[r2SCAN meta-GGA] tetragonal AgBaGa2Zn (I-4m2, tetragonal): shortest Ga–Ga distance = 2.60 Å, nearest-neighbour bond length d(Ag–Ga) = 2.67 Å, nearest-neighbour bond length d(Zn–Ga) = 2.67 Å, nearest-neighbour bond length d(Ba–Ag) = 3.50 Å